DFT results

Task: estimate the PET-MAD-S 1.6 (machine-learned potential) result for Ti3Cr3S [Cm] (+2.4% biaxial strain in the (010) plane).
Answer: volume 14 Å³/atom